Calculated properties

| Compound | Space group | Case | Functional | Remark | Energy of formation [eV/atom] | measured |
|---|---|---|---|---|---|---|
| LuNbO4 (lutetium niobate) | #65 | - | PBE | doubtful: it includes the strain energy of another functional's geometry | -3.0 | - |
| Li2AuF3 | #139 | - | PBEsol | doubtful: it includes the strain energy of another functional's geometry | -1.8 | - |
| NaK2Cl3 | #164 | P3m1 chemical order, 17% hetero-pairs | PBEsol | doubtful: it includes the strain energy of another functional's geometry | -1.9 | - |
| TiO2 | Pnma | - | PBE | - | -3.0 | TiO2 (rutile, P42/mnm): formation enthalpy = -225 kcal/mol, or -3.252 eV/atom (298 K) |